Calculated properties

Task: estimate the r2SCAN meta-GGA result for YCuSe₂ (No. 14).
Answer: volume 21 Å³/atom

Task: estimate the r2SCAN+rVV10 shifted to the HSE06 gap result for ordered Cs₀.₅Rb₀.₅AuO (No. 38).
Answer: refractive index at 589 nm (along a) 2.48, refractive index at 589 nm (along b) 1.84 and refractive index at 589 nm (along c) 1.94

Q: What does r2SCAN meta-GGA give for La2PdAgAs2O2 (P-4m2)?
A: The elastic constant (C11) is 154 GPa, the elastic constant (C12) is 63.7 GPa, the elastic constant (C13) is 64.3 GPa, the elastic constant (C33) is 90.5 GPa, the elastic constant (C44) is 34.7 GPa and the elastic constant (C66) is 49.4 GPa.

Task: estimate the r2SCAN meta-GGA result for ZrAl₅ (No. 65).
Answer: electrons per atom (filled shells, Zr 4d) 3.5, band centre from the Fermi level (filled shells, Zr 4d) -2.50 eV, electrons per atom (filled shells, Al 3p) 2.1 and band centre from the Fermi level (filled shells, Al 3p) -4.15 eV

Task: estimate the r2SCAN+U result for SrCuNiF₆ (No. 5).
Answer: electrons per atom (filled shells, Cu 3d) 9.1, band centre from the valence band top (filled shells, Cu 3d) -2.99 eV, electrons per atom (filled shells, Ni 3d) 8.1, band centre from the valence band top (filled shells, Ni 3d) -1.75 eV, electrons per atom (filled shells, F 2p) 5.7 and band centre from the valence band top (filled shells, F 2p) -3.11 eV

Task: estimate the r2SCAN meta-GGA result for ordered Hf₀.₅Zr₁.₅Ir (No. 26).
Answer: absorption of a small sphere in water (400 to 700 nm) 13 μm²/μm³ and absorption of a small sphere in water (700 to 1350 nm) 4.9 μm²/μm³

Task: estimate the r2SCAN meta-GGA result for Zr3NiIrCuAl3 (P-6).
Answer: absorption of a small sphere in water (400 to 700 nm) 14 μm²/μm³ and absorption of a small sphere in water (700 to 1350 nm) 3.4 μm²/μm³

Experiment gives KAs (P212121) a formation enthalpy of -102.9 kJ/mol, or -0.5332 eV/atom (298 K).
Q: What does r2SCAN+rVV10 give for KAs (No. 19)?
A: The formation energy is -0.6 eV/atom.